First-principles data

Crystal & System & Method & Remark & log10 of the uptake rate on TiSi$_{2}$(001) over that on SiO$_{2}$ at 150 °C & log10 of the uptake rate on TiSi$_{2}$(001) over that on SiO$_{2}$ at 250 °C & log10 of the uptake rate on TiSi$_{2}$(001) over that on SiO$_{2}$ at 350 °C \\
\hline
TiSi$_{2}$(001) (C54, bare) vs. SiO$_{2}$ (amorphous, 4.1 OH/nm²) & initial uptake of bis(cyclopentadienyl)ruthenium with no inhibitor, precursor pressure of 10 Pa & transition-state theory on optB88-vdW//r2SCAN+rVV10 (no better than guessing on published processes) & r2SCAN+rVV10 missed its lab check on sticking probabilities; first steps on ideal surfaces, not a film's selectivity; one patch of a glass that a learned potential made; the slab has a lower form; this approach missed its lab check on selectivity; uptake on TiSi2(001) may be too high & 14.4 & 11.6 & 9.7 \\